Relaxed structures from a DFT study of Sc on In's site in InAl7N8 (Cm)

They can include metastable forms and reference structures, such as a clean host or a free molecule. Learned potentials proposed many of the starting structures, and made any amorphous part.

A periodic cell (Al28In3N32Sc), relaxed in r2SCAN:
64
Lattice="-5.0701 6.3149 5.4776 5.0701 6.3149 -5.4776 -5.1002 6.3149 -5.4806" pbc="T T T"
Al -0.032 11.034 -8.207
N -0.732 9.473 -7.441
Al -2.621 9.474 -7.309
Al -2.513 12.63 -7.305
N -0.592 12.63 -7.295
Al -2.621 15.785 -7.308
N -3.052 6.315 -5.473
N 1.93 6.315 -5.451
Sc 5.042 6.315 -5.478
N -3.164 9.476 -5.454
In -0.002 9.471 -5.485
N 2.113 9.47 -5.47
In -5.085 12.629 -5.487
N -2.973 12.629 -5.473
N -3.164 15.783 -5.454
Al -0.036 6.315 -5.443
Al -5.116 9.467 -5.444
Al -0.031 12.63 -5.44
Al -5.115 15.792 -5.444
N -0.678 7.782 -4.469
Al -2.563 7.885 -4.53
Al 2.548 7.897 -4.522
N -5.736 7.976 -4.485
N -5.75 10.938 -4.47
Al -2.544 11.052 -4.524
N -0.664 11.161 -4.465
Al -2.544 14.207 -4.524
N -5.75 14.321 -4.47
N -5.736 17.284 -4.486
N -3.186 4.718 -2.713
Al -0.02 4.754 -2.726
N 1.901 4.756 -2.718
Al -5.102 7.91 -2.73
N -3.187 7.912 -2.712
Al -0.02 7.876 -2.727
N 1.9 7.874 -2.717
Al -5.105 11.035 -2.724
N -3.185 11.035 -2.713
Al -0.018 11.073 -2.719
Al -5.104 14.225 -2.724
N -3.185 14.225 -2.713
N -0.718 6.315 -1.962
N -5.802 9.472 -1.963
N -0.705 12.63 -1.927
Al -2.5 3.158 -1.827
N -0.578 3.159 -1.817
Al -2.607 6.315 -1.826
Al -2.5 9.472 -1.828
N -0.578 9.471 -1.816
Al -7.602 12.629 -1.818
N -5.673 12.63 -1.816
Al -2.596 12.63 -1.831
N -3.148 6.315 0.029
In -5.072 9.474 -0.007
N -2.957 9.475 0.007
Al -7.632 11.059 0.947
Al -2.53 4.734 0.957
N -5.734 7.783 1.014
Al -2.53 7.896 0.956
Al -2.522 11.048 0.956
N -5.748 11.163 1.009
N -3.171 4.752 2.764
Al -5.087 7.872 2.759
N -3.171 7.878 2.764

A periodic cell (Al28In3N32Sc, charge +2), relaxed in r2SCAN with forces of up to 0.38 eV/Å left:
64
Lattice="-5.0701 6.3149 5.4776 5.0701 6.3149 -5.4776 -5.1002 6.3149 -5.4806" pbc="T T T"
N -0.881 11.819 -9.686
N -0.891 13.44 -9.676
Al -0.03 11.161 -8.104
N -0.72 9.523 -7.508
Al -2.601 9.482 -7.349
Al -2.507 12.631 -7.255
Al -2.602 15.779 -7.348
N -0.588 12.629 -7.093
N -3.166 9.454 -5.467
In 0.03 9.464 -5.527
In -5.104 12.635 -5.473
N -3.165 15.806 -5.467
N 2.175 9.401 -5.434
N -3.002 12.63 -5.433
N -0.674 7.806 -4.487
Al 2.423 7.763 -4.497
Al -2.536 7.885 -4.509
N -5.745 10.889 -4.484
Al -2.523 11.061 -4.505
N -0.652 11.123 -4.476
Al -2.524 14.201 -4.507
N -5.745 14.379 -4.484
Al -0.031 4.776 -2.756
Al -0.032 7.857 -2.753
Al -0.019 11.061 -2.759
N -3.196 4.725 -2.702
N 1.86 4.77 -2.675
N -3.197 7.905 -2.703
N 1.858 7.863 -2.673
Al -5.074 11.008 -2.744
N -3.179 11.02 -2.721
N -3.179 14.241 -2.722
Al -5.074 14.254 -2.744
Al -5.1 7.784 -2.624
N -0.729 6.315 -1.955
N -5.79 9.424 -2.032
N -0.75 12.631 -2.016
Al -7.537 12.63 -1.878
N -5.656 12.631 -1.9
Al -2.511 3.144 -1.817
N -0.587 3.152 -1.841
Al -2.604 6.315 -1.805
Al -2.511 9.487 -1.818
N -0.588 9.479 -1.841
Al -2.639 12.631 -1.835
Al 0.1 3.385 -0.149
Al 0.099 9.259 -0.148
In -5.041 9.484 -0.051
N -2.896 9.546 0.043
N -7.976 12.631 -0.022
Al -5.201 12.631 -0.017
N -3.3 12.63 -0.032
Al -5.068 6.315 0.128
N -3.112 6.316 0.062
Al -2.532 4.705 0.962
N -5.723 7.825 0.999
Al -2.532 7.928 0.961
Al -7.61 11.062 0.967
N -5.746 11.141 0.99
Al -2.643 11.184 0.979
Al -5.09 7.886 2.714
N -3.171 4.751 2.766
N -3.172 7.88 2.766
Sc -4.885 6.336 5.23

A periodic cell (Al28In3N32Sc, charge +1, atomic moments summing to 0.5 μB), relaxed in r2SCAN with forces of up to 0.39 eV/Å left:
64
Lattice="-5.0701 6.3149 5.4776 5.0701 6.3149 -5.4776 -5.1002 6.3149 -5.4806" pbc="T T T"
N -0.839 11.619 -9.739
N -1.008 13.215 -9.551
Al -0.021 11.116 -8.103
N -0.704 9.497 -7.481
Al -2.59 9.503 -7.342
Al -2.49 12.639 -7.278
Al -2.617 15.781 -7.344
N -0.566 12.585 -7.072
N -2.931 6.338 -5.499
N -3.096 9.518 -5.484
In 0.038 9.476 -5.502
In -5.092 12.648 -5.486
N -3.168 15.818 -5.465
N 2.186 9.381 -5.434
N -2.989 12.65 -5.449
Al 2.415 7.727 -4.491
N -0.667 7.806 -4.483
Al -2.532 7.921 -4.532
N -5.722 10.898 -4.513
Al -2.507 11.08 -4.521
Al -2.529 14.216 -4.519
N -5.739 14.407 -4.488
N -0.632 11.135 -4.438
Al -0.03 4.788 -2.763
Al -5.082 10.998 -2.769
N -3.19 4.722 -2.702
N 1.872 4.783 -2.699
N -3.205 7.901 -2.721
Al -0.041 7.879 -2.737
N 1.844 7.877 -2.671
N -3.182 11.025 -2.733
Al -0.009 11.088 -2.712
Al -5.075 14.246 -2.745
N -3.176 14.239 -2.726
Al -5.112 7.739 -2.642
N -5.8 9.397 -2.058
N -0.73 6.33 -1.961
N -0.739 12.656 -1.987
N -0.58 3.195 -1.877
Al -7.562 12.631 -1.87
N -5.671 12.622 -1.907
Al -2.49 3.146 -1.822
Al -2.603 6.314 -1.812
Al -2.519 9.487 -1.832
N -0.598 9.494 -1.828
Al -2.631 12.628 -1.841
Sc 0.143 0.273 -0.187
Al 0.095 3.246 -0.106
Al 0.061 9.391 -0.095
In -5.064 9.485 -0.066
N -2.924 9.522 0.022
Al -5.206 12.631 -0.026
N -3.306 12.606 -0.047
Al -5.051 6.308 0.145
N -3.096 6.312 0.063
Al -2.502 4.693 0.956
N -5.723 7.824 0.995
Al -2.525 7.928 0.96
Al -7.633 11.084 0.953
Al -2.632 11.149 0.959
N -5.759 11.151 0.976
Al -5.092 7.916 2.715
N -3.16 4.75 2.757
N -3.17 7.895 2.765

A periodic cell (Al56In7N64Sc), relaxed in r2SCAN:
128
Lattice="-10.1702 -6.3149 -0.003 10.1702 -6.3149 0.003 0.0301 -6.3149 10.9582" pbc="T T T"
In -5.082 -9.469 0
N -2.966 -9.473 0.009
Al -0.025 -9.474 0.038
N 1.926 -9.469 0.026
N -8.131 -6.315 0.003
Al -5.115 -6.315 0.037
N -3.159 -6.315 0.027
N 2.122 -6.315 0.01
Al 5.077 -6.315 0.038
N 7.038 -6.315 0.028
In -5.082 -3.162 0.001
N -2.966 -3.157 0.009
Al -0.025 -3.154 0.038
N 1.927 -3.161 0.026
Al 2.527 -11.059 0.953
Al -2.524 -11.047 0.958
N -0.64 -10.971 0.997
N -0.656 -8.005 1.016
Al -7.644 -7.886 0.951
Al -2.534 -7.894 0.956
Al 2.556 -7.894 0.955
Al 7.645 -7.898 0.961
N -5.76 -7.778 1.012
N 4.436 -7.779 1.015
N -5.76 -4.853 1.012
N 4.436 -4.851 1.016
Al -2.534 -4.736 0.955
Al 2.556 -4.736 0.955
N -0.655 -4.624 1.015
N -0.64 -1.658 0.997
N -3.172 -11.069 2.763
Al 5.069 -11.07 2.757
Al -0.01 -11.035 2.754
N 1.904 -11.032 2.769
N -8.266 -7.913 2.767
Al -5.102 -7.874 2.754
N -3.183 -7.876 2.761
Al -0.005 -7.912 2.758
N 1.911 -7.912 2.762
Al 5.081 -7.875 2.758
N 6.998 -7.876 2.766
Al 10.16 -7.909 2.757
N -3.183 -4.754 2.76
Al 5.081 -4.755 2.758
Al -0.005 -4.717 2.757
N 1.911 -4.719 2.763
N -0.709 -9.473 3.524
N -5.798 -6.315 3.525
N 4.38 -6.315 3.525
N -0.709 -3.157 3.523
Al -2.491 -12.63 3.657
N -0.572 -12.629 3.667
Al 2.483 -12.63 3.656
Al -7.576 -9.472 3.652
N -5.655 -9.474 3.662
Al -2.598 -9.471 3.652
Al 2.594 -9.473 3.655
N 4.515 -9.47 3.665
Al 7.572 -9.475 3.655
Al -2.496 -6.315 3.651
N -0.574 -6.314 3.661
Al 2.489 -6.315 3.652
In -5.065 -12.63 5.477
N -2.954 -12.63 5.488
Al -0.008 -12.629 5.518
N 1.944 -12.63 5.509
In -10.148 -9.471 5.475
N -8.036 -9.472 5.484
Al -5.093 -9.471 5.514
N -3.14 -9.473 5.506
In 0.023 -9.475 5.478
N 2.134 -9.472 5.487
Al 5.077 -9.472 5.517
N 7.03 -9.472 5.509
In -5.064 -6.315 5.475
N -2.952 -6.315 5.484
Al -0.007 -6.315 5.513
N 1.945 -6.315 5.505
Al -2.52 -14.207 6.437
Al 2.567 -14.209 6.436
Al -7.605 -11.05 6.433
Al -2.52 -11.052 6.437
Al 2.567 -11.05 6.436
Al 7.652 -11.052 6.436
Al -2.517 -7.892 6.433
Al 2.566 -7.894 6.436
N -0.642 -14.096 6.496
N -0.642 -11.163 6.497
N -5.726 -10.938 6.493
N 4.446 -10.939 6.497
N -5.724 -8.006 6.495
N 4.444 -8.006 6.496
N -0.639 -7.78 6.493
N -0.64 -4.849 6.492
N -3.167 -14.225 8.244
Al 0.01 -14.19 8.238
N 1.926 -14.188 8.244
N -8.249 -11.065 8.239
Al 0.009 -11.069 8.238
N 1.925 -11.072 8.243
Al 10.176 -11.07 8.24
Al -5.085 -11.033 8.238
N -3.167 -11.035 8.245
Al 5.097 -11.033 8.239
N 7.014 -11.033 8.245
Al -5.073 -7.911 8.237
N -3.156 -7.911 8.242
Al 0.007 -7.874 8.237
N 1.922 -7.879 8.242
Al 5.085 -7.911 8.241
N -0.693 -12.63 9.006
N -5.778 -9.47 9.005
N 4.392 -9.475 9.007
N -0.675 -6.314 9.035
Al -2.477 -15.786 9.134
N -0.557 -15.786 9.143
Al 2.502 -15.785 9.133
Al -7.582 -12.629 9.138
N -5.654 -12.63 9.148
Al -2.582 -12.63 9.132
Al 2.613 -12.63 9.136
N 4.536 -12.629 9.147
Al 7.603 -12.63 9.129
Al -2.478 -9.474 9.134
N -0.557 -9.473 9.143
Al 2.502 -9.475 9.132
In 0.043 -12.63 10.956
Sc 10.169 -12.631 10.959

A periodic cell (Al28In3N32Sc), relaxed in HSE06:
64
Lattice="-5.0701 6.3149 5.4776 5.0701 6.3149 -5.4776 -5.1002 6.3149 -5.4806" pbc="T T T"
Al -0.033 11.033 -8.208
N -0.729 9.473 -7.432
Al -2.621 9.474 -7.309
Al -2.515 12.63 -7.305
N -0.593 12.63 -7.296
Al -2.621 15.785 -7.308
N -3.059 6.315 -5.472
N 1.93 6.315 -5.451
Sc 5.042 6.315 -5.477
N -3.164 9.476 -5.454
In -0.001 9.471 -5.483
N 2.106 9.47 -5.47
In -5.085 12.63 -5.486
N -2.98 12.629 -5.472
N -3.164 15.783 -5.453
Al -0.037 6.315 -5.443
Al -5.116 9.467 -5.444
Al -0.032 12.63 -5.441
Al -5.116 15.792 -5.443
N -0.675 7.787 -4.472
Al -2.562 7.885 -4.531
Al 2.549 7.897 -4.523
N -5.734 7.971 -4.488
N -5.747 10.942 -4.473
Al -2.543 11.052 -4.525
N -0.661 11.157 -4.468
Al -2.543 14.207 -4.525
N -5.747 14.317 -4.473
N -5.733 17.288 -4.489
N -3.186 4.717 -2.713
Al -0.02 4.755 -2.727
N 1.901 4.756 -2.718
Al -5.103 7.911 -2.73
N -3.186 7.912 -2.713
Al -0.021 7.876 -2.727
N 1.901 7.874 -2.718
Al -5.105 11.034 -2.725
N -3.185 11.035 -2.714
Al -0.019 11.073 -2.719
Al -5.105 14.226 -2.725
N -3.184 14.225 -2.714
N -0.715 6.315 -1.954
N -5.798 9.472 -1.954
N -0.702 12.63 -1.919
Al -2.501 3.158 -1.827
N -0.579 3.159 -1.817
Al -2.608 6.315 -1.826
Al -2.5 9.472 -1.827
N -0.579 9.471 -1.817
Al -7.604 12.629 -1.817
N -5.675 12.63 -1.817
Al -2.596 12.63 -1.832
N -3.148 6.315 0.029
In -5.071 9.474 -0.005
N -2.963 9.475 0.008
Al -7.632 11.059 0.946
Al -2.529 4.734 0.956
N -5.731 7.788 1.01
Al -2.529 7.896 0.955
Al -2.521 11.048 0.955
N -5.745 11.158 1.006
N -3.171 4.751 2.763
Al -5.088 7.871 2.759
N -3.17 7.878 2.763

A periodic cell (Al28In3N32Sc, charge +1, net moment 1 μB), relaxed in HSE06:
64
Lattice="-5.0701 6.3149 5.4776 5.0701 6.3149 -5.4776 -5.1002 6.3149 -5.4806" pbc="T T T"
Al -0.044 11.038 -8.203
N -0.737 9.476 -7.439
Al -2.628 9.48 -7.312
Al -2.523 12.63 -7.306
N -0.599 12.63 -7.294
Al -2.628 15.78 -7.312
Sc -5.095 6.315 -5.481
N -2.921 6.316 -5.459
Al -0.021 6.315 -5.453
N 1.927 6.315 -5.45
N -3.176 9.484 -5.456
In -0.006 9.482 -5.492
N 2.102 9.462 -5.462
N -2.991 12.63 -5.478
N -3.176 15.776 -5.456
Al -0.04 12.63 -5.437
N -0.688 7.776 -4.484
Al 2.551 7.889 -4.524
N -5.719 7.951 -4.503
Al -2.566 7.968 -4.485
N -5.76 10.94 -4.47
Al -2.554 11.066 -4.524
N -0.673 11.158 -4.464
Al -2.554 14.194 -4.524
N -5.76 14.32 -4.47
N -5.719 17.309 -4.503
N -3.194 4.711 -2.701
Al -0.026 4.759 -2.721
N 1.895 4.757 -2.726
Al -5.114 7.908 -2.725
N -3.194 7.92 -2.7
Al -0.026 7.871 -2.721
N 1.895 7.874 -2.726
Al -5.102 11.023 -2.731
N -3.185 11.042 -2.71
Al -0.028 11.068 -2.72
Al -5.103 14.237 -2.731
N -3.185 14.218 -2.71
N -0.725 6.315 -1.959
N -5.808 9.47 -1.961
Al -7.579 12.63 -1.897
N -0.685 12.63 -1.894
Al -2.505 3.147 -1.817
N -0.585 3.163 -1.82
Al -2.613 6.315 -1.819
Al -2.505 9.484 -1.817
N -0.585 9.467 -1.82
N -5.673 12.63 -1.814
Al -2.589 12.63 -1.823
Al -0.03 3.161 0.032
N -3.157 6.315 0.031
In 0.004 6.315 -0.005
In -5.076 9.463 -0.014
N -2.968 9.484 0.015
Al -0.029 9.47 0.032
Al -2.541 4.733 0.952
N -5.743 7.787 1.014
Al -2.54 7.898 0.951
Al -7.635 10.978 0.993
Al -2.519 11.057 0.954
N -5.758 11.169 0.994
N -3.179 4.752 2.768
Al -5.098 7.877 2.758
N -3.179 7.879 2.767

A periodic cell (Al28In3N32Sc, charge +2), relaxed in HSE06 with forces of up to 0.12 eV/Å left:
64
Lattice="-5.0701 6.3149 5.4776 5.0701 6.3149 -5.4776 -5.1002 6.3149 -5.4806" pbc="T T T"
N -0.874 11.824 -9.69
N -0.881 13.436 -9.682
Al -0.032 11.161 -8.101
N -0.718 9.521 -7.501
Al -2.602 9.482 -7.348
Al -2.516 12.631 -7.254
Al -2.603 15.779 -7.347
N -0.596 12.63 -7.095
N -3.17 9.451 -5.468
In 0.031 9.466 -5.525
N -3.17 15.809 -5.468
N 2.17 9.402 -5.437
N -3.008 12.631 -5.43
N -0.671 7.808 -4.492
Al 2.428 7.766 -4.497
Al -2.532 7.886 -4.509
N -5.743 10.893 -4.487
Al -2.523 11.06 -4.508
N -0.652 11.121 -4.478
Al -2.524 14.203 -4.509
N -5.743 14.374 -4.486
Al -0.032 4.779 -2.756
Al -0.033 7.854 -2.754
Al -0.019 11.061 -2.76
N -3.198 4.727 -2.706
N 1.861 4.768 -2.678
N -3.198 7.904 -2.706
N 1.859 7.864 -2.675
Al -5.076 11.008 -2.743
N -3.179 11.021 -2.723
N -3.178 14.24 -2.723
Al -5.075 14.254 -2.743
Al -5.103 7.786 -2.621
N -5.789 9.426 -2.024
N -0.736 12.631 -1.996
N -0.731 6.315 -1.95
Al -7.54 12.63 -1.879
N -5.659 12.631 -1.895
Al -2.512 3.146 -1.82
N -0.587 3.153 -1.84
Al -2.609 6.315 -1.803
Al -2.513 9.486 -1.82
N -0.589 9.478 -1.841
Al -2.634 12.631 -1.838
Al 0.1 3.389 -0.151
Al 0.098 9.252 -0.15
In -0.004 6.319 0.003
In -5.04 9.482 -0.049
N -2.901 9.545 0.04
N -7.988 12.631 -0.022
Al -5.192 12.631 -0.015
N -3.288 12.631 -0.032
Al -5.068 6.315 0.126
N -3.112 6.316 0.063
Al -2.533 4.705 0.96
N -5.722 7.825 0.998
Al -2.533 7.928 0.96
Al -7.605 11.06 0.968
N -5.742 11.14 0.986
Al -2.638 11.181 0.978
Al -5.09 7.886 2.714
N -3.171 4.75 2.765
N -3.171 7.882 2.766
Sc -4.886 6.33 5.239

A periodic cell (Al28In3N32Sc, charge +1, net moment 1 μB), relaxed in HSE06 with forces of up to 0.15 eV/Å left:
64
Lattice="-5.0701 6.3149 5.4776 5.0701 6.3149 -5.4776 -5.1002 6.3149 -5.4806" pbc="T T T"
N -0.835 11.63 -9.741
N -1 13.216 -9.558
Al -0.024 11.115 -8.102
N -0.704 9.496 -7.475
Al -2.593 9.502 -7.343
Al -2.497 12.639 -7.278
Al -2.616 15.781 -7.346
N -0.572 12.589 -7.078
N -3.095 9.518 -5.485
In 0.036 9.479 -5.502
N -3.173 15.821 -5.468
N 2.179 9.384 -5.435
N -2.996 12.655 -5.448
Al 2.418 7.73 -4.491
N -0.666 7.809 -4.487
Al -2.532 7.92 -4.536
N -5.721 10.903 -4.513
Al -2.511 11.083 -4.524
Al -2.531 14.219 -4.52
N -5.738 14.396 -4.489
N -0.634 11.135 -4.445
Al -0.03 4.794 -2.763
Al -5.081 10.997 -2.768
N -3.193 4.724 -2.703
N 1.873 4.781 -2.702
N -3.204 7.899 -2.724
Al -0.043 7.877 -2.739
N 1.843 7.879 -2.673
N -3.178 11.027 -2.732
Al -0.011 11.085 -2.719
Al -5.076 14.245 -2.744
N -3.176 14.238 -2.726
Al -5.112 7.744 -2.642
N -0.732 6.332 -1.956
N -5.797 9.399 -2.047
N -0.724 12.654 -1.97
N -0.582 3.201 -1.878
Al -7.558 12.633 -1.873
N -5.668 12.62 -1.9
Al -2.491 3.148 -1.823
Al -2.606 6.314 -1.808
Al -2.521 9.485 -1.833
N -0.599 9.493 -1.827
Al -2.622 12.63 -1.843
Sc 0.144 0.253 -0.177
Al 0.097 3.257 -0.111
Al 0.06 9.374 -0.099
In -5.062 9.484 -0.061
In 0.007 6.328 -0.008
N -2.929 9.52 0.02
N -8.009 12.648 -0.024
Al -5.195 12.632 -0.021
N -3.293 12.606 -0.046
Al -5.055 6.312 0.14
N -3.101 6.309 0.064
Al -2.504 4.693 0.957
N -5.723 7.826 0.998
Al -2.527 7.924 0.957
Al -7.628 11.081 0.956
N -5.755 11.15 0.972
Al -2.627 11.145 0.958
Al -5.094 7.918 2.72
N -3.16 4.751 2.76
N -3.171 7.894 2.763

A periodic cell (Al28In3N32Sc), relaxed in DD-RSH-CAM:
64
Lattice="-5.0701 6.3149 5.4776 5.0701 6.3149 -5.4776 -5.1002 6.3149 -5.4806" pbc="T T T"
Al -0.033 11.032 -8.209
N -0.728 9.473 -7.434
Al -2.62 9.474 -7.31
Al -2.516 12.63 -7.304
N -0.594 12.63 -7.296
Al -2.619 15.785 -7.309
N -3.058 6.315 -5.472
N 1.932 6.315 -5.451
Sc 5.039 6.315 -5.475
N -3.162 9.476 -5.454
In -0.004 9.471 -5.482
N 2.106 9.47 -5.47
In -5.087 12.63 -5.485
N -2.979 12.629 -5.472
N -3.162 15.783 -5.453
Al -0.037 6.315 -5.441
Al -5.117 9.467 -5.442
Al -0.033 12.63 -5.439
Al -5.117 15.792 -5.442
N -0.676 7.785 -4.471
Al -2.56 7.883 -4.531
Al 2.55 7.899 -4.523
N -5.734 7.973 -4.487
N -5.748 10.94 -4.472
Al -2.541 11.054 -4.525
N -0.661 11.159 -4.467
Al -2.541 14.204 -4.525
N -5.748 14.319 -4.472
N -5.733 17.286 -4.488
N -3.186 4.718 -2.714
Al -0.021 4.756 -2.728
N 1.901 4.756 -2.719
Al -5.104 7.912 -2.731
N -3.186 7.912 -2.713
Al -0.022 7.874 -2.728
N 1.9 7.875 -2.718
Al -5.106 11.033 -2.726
N -3.185 11.035 -2.714
Al -0.019 11.075 -2.72
Al -5.106 14.227 -2.726
N -3.185 14.224 -2.714
N -0.714 6.315 -1.956
N -5.798 9.472 -1.956
N -0.701 12.63 -1.921
Al -2.502 3.158 -1.826
N -0.58 3.159 -1.817
Al -2.606 6.315 -1.828
Al -2.501 9.472 -1.826
N -0.58 9.471 -1.817
Al -7.604 12.629 -1.816
N -5.676 12.63 -1.817
Al -2.595 12.63 -1.833
N -3.146 6.315 0.029
In -5.074 9.474 -0.004
N -2.963 9.475 0.008
Al -7.63 11.062 0.946
Al -2.527 4.731 0.956
N -5.731 7.786 1.011
Al -2.527 7.898 0.955
Al -2.519 11.046 0.955
N -5.745 11.161 1.007
N -3.171 4.751 2.763
Al -5.089 7.87 2.758
N -3.171 7.878 2.763

A periodic cell (Al28In3N32Sc, charge +1, net moment 1 μB), relaxed in DD-RSH-CAM:
64
Lattice="-5.0701 6.3149 5.4776 5.0701 6.3149 -5.4776 -5.1002 6.3149 -5.4806" pbc="T T T"
Al -0.046 11.037 -8.202
N -0.737 9.476 -7.441
Al -2.626 9.476 -7.31
Al -2.524 12.63 -7.306
N -0.601 12.63 -7.294
Al -2.626 15.785 -7.31
N -2.926 6.315 -5.462
N 1.926 6.315 -5.45
Sc 5.058 6.315 -5.477
N -3.175 9.485 -5.452
In -0.007 9.478 -5.489
N 2.104 9.461 -5.462
N -2.99 12.63 -5.478
N -3.175 15.775 -5.452
Al -0.025 6.315 -5.449
Al -0.04 12.63 -5.437
N -0.694 7.776 -4.484
Al 2.547 7.892 -4.521
N -5.721 7.951 -4.502
Al -2.557 7.98 -4.476
N -5.758 10.939 -4.468
Al -2.549 11.071 -4.524
N -0.67 11.16 -4.463
Al -2.549 14.19 -4.524
N -5.757 14.322 -4.468
N -5.721 17.309 -4.502
N -3.197 4.71 -2.702
Al -0.026 4.761 -2.724
N 1.896 4.753 -2.722
Al -5.116 7.908 -2.725
N -3.197 7.921 -2.702
Al -0.026 7.87 -2.724
N 1.896 7.878 -2.722
Al -5.102 11.022 -2.729
N -3.184 11.039 -2.711
Al -0.028 11.07 -2.721
Al -5.102 14.238 -2.729
N -3.184 14.221 -2.711
N -0.723 6.315 -1.96
N -5.807 9.469 -1.963
Al -7.574 12.63 -1.916
N -0.69 12.63 -1.893
Al -2.504 3.148 -1.813
N -0.585 3.162 -1.821
Al -2.611 6.315 -1.824
Al -2.504 9.483 -1.813
N -0.585 9.469 -1.821
N -5.677 12.63 -1.814
Al -2.597 12.63 -1.826
Al -0.031 3.161 0.033
N -3.153 6.315 0.027
In 0.002 6.315 -0.006
In -5.077 9.468 -0.012
N -2.966 9.484 0.015
Al -0.031 9.469 0.033
Al -2.535 4.73 0.946
Al -2.535 7.901 0.946
N -5.74 7.785 1.015
Al -7.627 10.966 1.002
Al -2.524 11.054 0.957
N -5.764 11.17 0.994
N -3.179 4.753 2.763
Al -5.098 7.876 2.756
N -3.178 7.878 2.763

A periodic cell (Al28In3N32Sc, charge +2), relaxed in DD-RSH-CAM with forces of up to 0.16 eV/Å left:
64
Lattice="-5.0701 6.3149 5.4776 5.0701 6.3149 -5.4776 -5.1002 6.3149 -5.4806" pbc="T T T"
N -0.878 11.821 -9.682
N -0.885 13.439 -9.675
Al -0.034 11.165 -8.095
N -0.717 9.522 -7.503
Al -2.601 9.484 -7.351
Al -2.602 15.778 -7.351
Al -2.517 12.631 -7.252
N -0.598 12.63 -7.09
N -3.167 9.454 -5.47
In 0.026 9.467 -5.522
N -3.167 15.806 -5.47
N 2.17 9.4 -5.437
N -3.008 12.631 -5.429
N -0.674 7.804 -4.492
Al 2.426 7.762 -4.496
Al -2.532 7.885 -4.51
N -5.741 10.892 -4.489
Al -2.521 11.063 -4.506
N -0.652 11.126 -4.473
Al -2.522 14.2 -4.508
N -5.741 14.374 -4.488
Al -0.033 4.782 -2.76
Al -0.033 7.851 -2.758
Al -0.019 11.061 -2.759
N -3.199 4.728 -2.706
N 1.859 4.769 -2.678
N -3.2 7.904 -2.706
N 1.857 7.864 -2.676
Al -5.076 11.007 -2.746
N -3.179 11.022 -2.723
N -3.178 14.239 -2.723
Al -5.075 14.256 -2.746
Al -5.105 7.782 -2.616
N -0.732 6.315 -1.954
N -5.788 9.425 -2.026
N -0.731 12.631 -1.99
Al -7.539 12.63 -1.879
N -5.66 12.631 -1.896
Al -2.511 3.146 -1.82
N -0.587 3.155 -1.843
Al -2.608 6.315 -1.804
Al -2.512 9.486 -1.819
N -0.588 9.476 -1.843
Al -2.631 12.631 -1.839
Al 0.105 3.401 -0.159
Al 0.104 9.24 -0.157
In -0.005 6.319 0.001
In -5.044 9.482 -0.045
N -2.901 9.547 0.04
N -7.994 12.631 -0.022
Al -5.191 12.631 -0.014
N -3.288 12.631 -0.034
Al -5.069 6.315 0.127
N -3.11 6.316 0.063
Al -2.529 4.702 0.958
N -5.722 7.821 1.002
Al -2.53 7.931 0.958
Al -7.605 11.061 0.966
N -5.745 11.144 0.985
Al -2.64 11.185 0.979
Al -5.089 7.886 2.714
N -3.169 4.749 2.764
N -3.17 7.882 2.765
Sc -4.893 6.329 5.251

A periodic cell (Al28In3N32Sc, charge +1, net moment 1 μB), relaxed in DD-RSH-CAM with forces of up to 0.23 eV/Å left:
64
Lattice="-5.0701 6.3149 5.4776 5.0701 6.3149 -5.4776 -5.1002 6.3149 -5.4806" pbc="T T T"
N -0.849 11.644 -9.721
N -1.004 13.233 -9.55
Al -0.025 11.125 -8.1
N -0.701 9.5 -7.482
Al -2.588 9.504 -7.347
Al -2.496 12.64 -7.276
Al -2.612 15.78 -7.35
N -0.57 12.593 -7.07
N -3.09 9.525 -5.489
In 0.027 9.48 -5.502
N -3.167 15.814 -5.469
N 2.171 9.385 -5.436
N -2.995 12.653 -5.448
Al 2.413 7.73 -4.489
N -0.673 7.805 -4.49
Al -2.537 7.92 -4.538
N -5.716 10.89 -4.517
Al -2.505 11.084 -4.523
Al -2.525 14.212 -4.517
N -5.733 14.392 -4.494
N -0.632 11.14 -4.44
Al -0.035 4.794 -2.77
Al -5.082 10.995 -2.771
N -3.194 4.725 -2.705
N 1.867 4.784 -2.698
N -3.204 7.901 -2.721
Al -0.045 7.873 -2.747
N 1.839 7.878 -2.672
N -3.178 11.029 -2.733
Al -0.008 11.088 -2.718
Al -5.076 14.248 -2.747
N -3.175 14.238 -2.726
Al -5.112 7.743 -2.635
N -0.73 6.331 -1.961
N -5.795 9.4 -2.044
N -0.726 12.652 -1.963
N -0.583 3.205 -1.881
Al -7.564 12.633 -1.872
N -5.675 12.621 -1.904
Al -2.491 3.149 -1.821
Al -2.602 6.315 -1.814
Al -2.519 9.489 -1.83
N -0.596 9.49 -1.832
Al -2.626 12.63 -1.839
Sc 0.133 0.236 -0.163
Al 0.105 3.25 -0.12
Al 0.075 9.345 -0.116
In -5.064 9.484 -0.053
In 0.006 6.32 -0.008
N -2.927 9.525 0.022
N -8.02 12.65 -0.025
Al -5.199 12.632 -0.026
N -3.3 12.608 -0.041
Al -5.053 6.313 0.144
N -3.096 6.311 0.059
Al -2.498 4.691 0.952
N -5.719 7.822 1.009
Al -2.521 7.927 0.954
Al -7.629 11.084 0.952
N -5.76 11.155 0.969
Al -2.629 11.153 0.964
Al -5.09 7.914 2.729
N -3.156 4.749 2.754
N -3.164 7.898 2.758
